DFT results

Crystal, Symmetry, Case, Method, Remark, Result
rhombohedral K1 La2 Nb1 O6, No. 146, -, TASK, -, median ħω of optical transitions 9.744 eV
lithium niobate-type ZnGeO3, -, -, DFT-LDA, -, median ħω of optical transitions 9.117 eV
tetragonal C1 Mg1 Zn1, No. 131, -, r²SCAN0, -, median ħω of optical transitions 5.766 eV
trigonal H6 Mg1 Pb1 Sr1, No. 156, [0001]–[1-100] shear strain: +2.4%, HSE06+BSE, -, median ħω of optical transitions 4.117 eV
triclinic ordered HgSe0.75S0.25, No. 2, -, rev-vdW-DF2, -, median ħω of optical transitions 3.457 eV; total energy with respect to the Pm-ordered phase -0.418 meV atom⁻¹; mh* (harmonic average over directions) 0.649 m_0
Ba2Sc2O5, P21/c, -, r2SCAN meta-GGA, -, median ħω of optical transitions 8.348 eV
rhombohedral Ge1 Li1 Na1 O6 Te1, No. 146, -, DFT (PBEsol), -, median ħω of optical transitions 9.283 eV
hexagonal S2 Ti1, No. 194, -, r²SCAN+rVV10, doubtful: so small a gap may close between the k-points, median ħω of optical transitions 3.885 eV